Simulation summary

Q: What does scalar-relativistic MP2 give for a free pair of neutral hydrogen and molybdenum atoms (lowest state found, impact parameter b = 0, vs. Ecm) (remark: not checked against measurements)?
A: The distance of closest approach (at 1000 eV) is 0.1849 Å and the distance of closest approach (at 3000 eV) is 0.0986 Å.

Q: What does r²SCAN give for an interface-adjacent H interstitial in the Al2O3/GaN(0001) heterostructure (interface 1: Ga-face GaN(0001)/Al2O3, 1.3 Å into GaN, coordination: 1 N (q = +1), 1 Ga (q = -1)) (remark: one site in one model; shallow levels aren't counted; its depth differs with its charge)?
A: The stable charge with the Fermi level at the VBM of GaN is 1 e and the stable charge with the Fermi level at the CBM of GaN is -1 e.

Task: estimate the binary-encounter-Bethe (BEB) theory on Hartree-Fock orbitals with an ωB97M-V threshold result for gaseous GeMe3(SiH3) (name: trimethyl(silyl)germane) (remark: not checked against measurements).
Answer: peak total electron-impact ionization cross section 16.7 Å² and electron energy at the peak of the ionization cross section 66 eV

Task: estimate the r²SCAN result for F on O's site in a stack of amorphous Ta2O5 between TiN(001) electrodes with 5.2 more O per nm² (10.6 Å from the electrode's outer plane at interface 1, in the amorphous Ta2O5, at a site bonded to 2 Ta, 8.6×10¹³ per cm²) (remark: one site in one model; includes a wider rearrangement of the stack; not checked against measurements).
Answer: formation energy at the electrode's Fermi level (against F2 molecules and O2 molecules) -0.49 eV

Task: estimate the r2SCAN-D4//ωB97X-D3(BJ) result for the gas-phase dissociative ionization e⁻ + WO2(OMe) → WO(OMe) + O⁺ + 2 e⁻ (remark: not checked against measurements).
Answer: thermochemical threshold energy at 0 K 21.13 eV

Q: What does optB88-vdW//rev-vdW-DF2 give for the reaction Ti(CH3CH(CH3)O)3* → Ti(CH3CH(CH3)O)2* + CH3CH(CH3)O* on Al-terminated γ-TiAl(110) (remark: this method puts whole depositions too far uphill)?
A: The reaction energy (each species adsorbed separately) is 0.50 eV.

Task: estimate the r2SCAN+rVV10 result for the reaction Al-N + NH3 → Al-NH2 + H-N of one molecule with one Al-N bond in non-crystalline AlN (one Al–N bond (1.86 Å, chosen for a low saddle-point energy), Al under attack 4-fold coordinated by N, leaving N 4-fold by Al at 86°, 107° and 162° to the bond) (remark: a learned potential made the glass; other bonds change too; the attacked bond doesn't fully break).
Answer: zero-point correction to the transition-state energy (relative to the free gas and the empty glass) -0.01 eV and zero-point correction to the reaction energy (from the free gas and the empty glass) 0.10 eV

Q: What does PBEsol on HSE06+D3(BJ) geometries give for an O dangling bond (backed by two Hf) (charge -1; 1.6 Å into the amorphous HfO2 from the interface; nearest its centre are O at 0.0 Å, Hf at 2.0 Å and Hf at 2.0 Å) in a stack of amorphous HfO2 on monolayer WSe2 (remark: atoms' shifts narrowly missed their lab check; one small model of the interface)?
A: The initial-state Hf 4f binding-energy shift caused by the defect (one atom 4.0 Å from the defect's centre) is -0.21 eV.

Task: estimate the r2SCAN+rVV10//rev-vdW-DF2 result for the reaction HfBr3* → HfBr2* + Br* on Hf/N-terminated HfN(100) (remark: the same calculation in rev-vdW-DF2 missed its lab check; the program warned about an electronic state).
Answer: activation barrier from the adsorbed reactant 0.35 eV

Task: estimate the r2SCAN+rVV10 result for AlMe2Cl adsorbed on bare monoclinic WO3(001) (coverage 0.92 per nm², intact) (remark: not checked against measurements; at best metastable, as a reacted form is lower in r2SCAN+rVV10).
Answer: adsorption energy (against half a free [AlMe2Cl]2 molecule) -1.07 eV

Task: estimate the harmonic transition-state theory on r2SCAN+rVV10//rev-vdW-DF2 result for MoOCl4* → MoOCl3* + Cl* on Mo(110) precovered with 23.2 B/nm² (lateral cell area: 1.12 nm²) (remark: the same calculation in rev-vdW-DF2 missed its lab check on clean surfaces' barriers).
Answer: log10 of the backward rate constant in s⁻¹ (300 °C, per site at unit coverages) -5.0 and log10 of the reaction probability per collision from the gas (300 °C) 0.0

Q: What does LAK on r2SCAN geometries give for a Zn atom (bonded to 4 O; 3.24 Å from the defect) at interstitial H (charge -1; as a hydroxyl; nearest metals Zn at 2.6 Å, In at 2.7 Å, Ga at 2.7 Å, Zn at 2.8 Å and Ga at 2.9 Å) in low-density a-InGaZnO4 (ρ = 4.75 g/cm³) (remark: such values missed their lab check; a learned potential made the glass; metals trap two of the electrons, and in HSE06 such forms are almost never as stable as charge +1; includes a lasting rearrangement of the glass)?
A: The quadrupole coupling C_Q of ⁶⁷Zn is 30.5 MHz.

Q: What does ωB97M-V/C-PCM//B3LYP-D4 with no outer waters give for the reaction [MoO(OH)3(H2O)] + NH3 ⇌ [MoO(NH3)(OH)3(H2O)] in aqueous solution (remark: not checked against measurements, and ωB97M-V/SMD's mean absolute error on binding constants is 8.1 log units)?
A: The log10 of the equilibrium constant at 25 °C is 4.4.

Task: estimate the harmonic transition-state theory on optB88-vdW//rev-vdW-DF2 result for the reaction AlH2(CH3)* → AlH(CH3)* + H* on Al/Ni-terminated NiAl(110) (remark: the same calculation in rev-vdW-DF2 missed its lab check on barriers).
Answer: log10 of the backward rate constant in s⁻¹ (300 °C, per site at unit coverages) 11.1 and log10 of the reaction probability per collision from the gas (300 °C) 0.0

Q: What does DD-RSH-CAM give for a fluorine-on-arsenic substitution in AlAs (remark: a charge may not be stable)?
A: The transition level above valence band (0/-1) is 2.18 eV, the transition level below conduction band (0/-1) is 0.06 eV, the transition level above valence band (-1/-2) is 2.21 eV and the transition level below conduction band (-1/-2) is 0.03 eV.

Task: estimate the ωB97X-D3(BJ) result for the transition structure for the gas-phase insertion reaction between SiCl4 and SiH2 to give SiH2ClSiCl3 (reaction path with spin multiplicity 1).
Answer: Si-Cl distance (breaking bond) 2.11 Å, Si-Cl Mayer bond order (breaking bond) 0.96, Si-Si distance (forming bond) 2.80 Å, Si-Si Mayer bond order (forming bond) 0.37, Si-Cl distance (forming bond) 2.45 Å and Si-Cl Mayer bond order (forming bond) 0.47

Q: What does RPBE//rev-vdW-DF2 give for the dissociation of adsorbed RuI3 into adsorbed RuI2 and adsorbed I on the Ru/Si-terminated (110) surface of CsCl-type RuSi?
A: The activation barrier from the adsorbed reactant is 0.12 eV.

Task: estimate the PBEsol result for the band of the twist of CH2 bonded to C and N (mixed with the wag of CH2 bonded to C and N; the higher in wavenumber of 2 such; one mode per cell) at the reacting site after the step O-H* + Hf(NEtMe)4 → O-Hf(NEtMe)3* + HNEtMe on Ge(100)-(2×1):H,OH (one of each per dimer, OH at the same end of every dimer in a row) (A_cell = 1.3 nm²) (remark: the product may have lower forms).
Answer: harmonic wavenumber 1278 cm-1

Task: estimate the B2GP-PLYP-D3(BJ)//ωB97X-D3(BJ) result for the gas-phase dissociative ionization e⁻ + Rh(chd) → Rh + chd⁺ + 2 e⁻ (chd: 1,3-cyclohexadiene) (remark: not checked against measurements; a ground state's spin is unsure; an atom's spin-orbit lowering may be too small).
Answer: thermochemical threshold energy at 0 K 10.16 eV

Task: estimate the HSE06 ΔSCF on r2SCAN geometries result for the complex formed by a carbon-on-oxygen substitution and a silicon-on-zirconium substitution in baddeleyite (ZrO2) (charge +2, on the O site with 3 Zr at 2.05 to 2.16 Å, atom: Si with 4 O at 1.72 to 1.86 Å and 1 C at 1.85 Å, part of the defect) (remark: such values missed their lab check; the frozen core may make Si's shifts 10 to 20% too large).
Answer: core-level Si 2p binding-energy shift (relative to Si on Zr's site at charge 0) -0.35 eV

Task: estimate the ωB97X-D3(BJ) result for the transition state of the gas-phase reaction C6H5NH2 + Si(OH)3(Si(OH)3) → SiH(OH)3 + Si(OH)3(NHC6H5) (singlet path; second reactant: a molecular model of an oxygen vacancy, which is an Si-Si bond; surface modeled: silica).
Answer: H-N distance (breaking bond) 1.03 Å, H-N Mayer bond order (breaking bond) 0.86, Si-Si distance (breaking bond) 3.00 Å, Si-Si Mayer bond order (breaking bond) 0.42, H-Si distance (forming bond) 2.59 Å and H-Si Mayer bond order (forming bond) 0.14

Q: What does B2GP-PLYP-D3(BJ)//ωB97X-D3(BJ) give for the gas-phase dissociative ionization e⁻ + TiMeF3 → TiF3⁺ + CH3 + 2 e⁻ (remark: not checked against measurements)?
A: The thermochemical threshold energy at 0 K is 11.78 eV.

Q: What does r2SCAN+rVV10 give for free-standing monolayer 1H-WSe2 with one Se vacancy in the upper face (in a periodic sheet of 80 atoms)?
A: The net spin moment is 0.00 μB, the radius of the widest straight channel through the sheet (to the nuclei) is 1.82 Å and the largest displacement of an atom as the defect relaxes is 0.20 Å.

Task: estimate the HSE06-D3(BJ)//r2SCAN+rVV10 result for the etch step (*Ge)2(*GeF)SiF + H(g) → (*Ge)(*GeF)SiHF + *Ge• (H• breaking the Si-Ge back bond, from the Si side) on F-terminated Si0.5Ge0.5(100)-(2×1) with one F per dimer atom (at a site with one Si that starts bonded to F at 1.59, Ge at 2.38, Ge at 2.38 and Ge at 2.46 Å, whose 2.38 Å bond breaks, 1.22 nm² cell) (remark: its k-points omit Γ, so the gap may be too wide; one random arrangement of the alloy).
Answer: theoretical gap of the thin slab with its surface states (before the step) 1.83 eV, highest occupied level of the slab (before the step, relative to vacuum) -7.37 eV, lowest unoccupied level of the slab (before the step, relative to vacuum) -5.54 eV and theoretical gap of the thin slab with its surface states (with the products adsorbed) 0.84 eV